Compound  System  Functional  Remark  Adsorption energy (negative if bound) [eV]
NH2 on the hydroxylated (111) surface of cubic bixbyite Y2O3, 3.1 bridging OH nm⁻²  coverage 0.52 × 10¹⁴ cm⁻², molecular state  RPBE-D3//r2SCAN+rVV10  not checked against measurements  -0.82